Calculated properties

PbSnSTe in Pmm2, No. 25, (001)-plane biaxial strain: -1%
functional: DFT-LDA
energy relative to the unstrained cell: 1.800 meV/atom
mean in-plane stress, positive in tension: -0.994 GPa

W2S3Se, sheet, +4% uniaxial strain along a shortest lattice vector
functional: DFT (PBE)
transverse strain in the plane: -0.899 %

MgSiO3 in C2/m, No. 12, (001)-plane biaxial strain: -1%
functional: rigid-ion Morse (force field)
energy relative to the unstrained cell: 2.175 meV/atom
mean in-plane stress, positive in tension: -3.757 GPa

PbZnTe2, freestanding sheet, both in-plane lattice constants changed by +0.5%
functional: AM05
energy relative to the unstrained cell: 0.359 meV/atom
mean in-plane stress, positive in tension: 0.278 N/m

Au3In3N2Sb2 in P4mm, No. 99
functional: PBE+D3(BJ)
density of states within about 0.2 eV of the Fermi level: 0.411 states/eV per atom

TiTa3Ru4 in Cmmm
functional: DFT-LDA
volume: 14.8 Å³/atom

WMoO6 in P4/n, No. 85
functional: PET-OMat-S (machine-learned potential)
volume: 14.1 Å³/atom

cubic Li3Bi in Fm-3m, No. 225
functional: DFT-LDA
Poisson's ratio (Hill average): 0.197

Pb2TiTaO6 in P4/mmm, No. 123
functional: MACE-MPA-0 (machine-learned potential)
lowest optical phonon at the zone centre (negative if imaginary): -36.29 cm⁻¹

Rb4HfSe4 in P-43m, No. 215
functional: DFT (PBEsol)
formation energy: -1.20 eV/atom

InGaAlSb3 in P3m1, No. 156, +0.75% [1-100] uniaxial strain
functional: DFT (PBEsol)
mean transverse strain: -0.210 %

cubic CsPbF3 in Pm-3m
functional: PBE+D3
remark: doubtful
lowest optical phonon at the zone centre (negative if imaginary): 31.22 cm⁻¹